monoclinic Al$_5$Ga$_3$PAs$_7$ in No. 8 | MACE-MPA-0 (machine-learned potential) | bulk elastic modulus: 78 GPa
In2Al2As3Sb in Pmm2 | PET-MAD-S 1.6 (machine-learned potential) | bulk elastic modulus: 58 GPa
monoclinic TiNb$_5$C$_3$N$_3$ in No. 8 | PET-OMat-S (machine-learned potential) | bulk elastic modulus: 276 GPa
Cd4S2TeSe in I-42m | DFT (LDA) | bulk elastic modulus: 60 GPa
Mg4ZnCdO6 in Pm | SevenNet-l3i5+D3(BJ) (machine-learned potential) | bulk elastic modulus: 158 GPa
monoclinic In$_2$GeSiO$_7$ in No. 8 | SevenNet-0 (machine-learned potential) | bulk elastic modulus: 134 GPa
LaZn3Pt2 in P6/mmm | SevenNet-l3i5 (machine-learned potential) | bulk elastic modulus: 119 GPa
monoclinic Bi$_4$Se$_4$IBr$_3$ in No. 6 | PET-OMAD-S (machine-learned potential) | bulk elastic modulus: 14 GPa
orthorhombic In$_3$GaAs$_4$ in No. 38 | MACE-MPA-0+D3(BJ) (machine-learned potential) | bulk elastic modulus: 58 GPa
trigonal TaSnS$_2$Se$_2$ in No. 156 | rev-vdW-DF2 | bulk elastic modulus: 39 GPa
cubic Mg$_3$CdO$_4$ in No. 221 | PBE+D3 | bulk elastic modulus: 137 GPa
orthorhombic Sr$_2$Pd$_4$BiAsP$_2$ in No. 38 | SevenNet-0 (machine-learned potential) | bulk elastic modulus: 78 GPa
orthorhombic NbSi$_2$C$_3$ in No. 36 | MACE-MPA-0 (machine-learned potential) | bulk elastic modulus: 162 GPa
monoclinic Zn$_2$InAl$_3$O$_8$ in No. 8 | MACE-MPA-0 (machine-learned potential) | bulk elastic modulus: 177 GPa
trigonal SnSiC$_2$ in No. 156 | PET-OMat-S (machine-learned potential) | bulk elastic modulus: 157 GPa
monoclinic SnSi$_5$Ge$_6$ in No. 6 | GFN1-xTB (tight binding) | bulk elastic modulus: 74 GPa
rhombohedral HfTiH$_4$ in No. 166 | PET-MAD-S 1.6 (machine-learned potential) | bulk elastic modulus: 127 GPa
tetragonal Sn$_3$Si in No. 115 | MACE-MPA-0 (machine-learned potential) | bulk elastic modulus: 48 GPa
trigonal Cd$_2$Hg$_2$SeTe$_3$ in No. 156 | Stillinger-Weber (force field) | bulk elastic modulus: 44 GPa
triclinic Mg$_4$Sn$_2$SiGeN$_8$ in No. 1 | PET-OMat-S (machine-learned potential) | bulk elastic modulus: 134 GPa
orthorhombic TaNbAsP in No. 44 | DFT (LDA) | bulk elastic modulus: 206 GPa
trigonal GaAlNP in No. 156 | SevenNet-l3i5 (machine-learned potential) | bulk elastic modulus: 109 GPa
orthorhombic Na$_2$PdAs$_2$ in No. 63 | PET-MAD-S 1.6+D3(BJ) (machine-learned potential) | bulk elastic modulus: 31 GPa
Al4As3P in Pm | DFT (PBE) | bulk elastic modulus: 64 GPa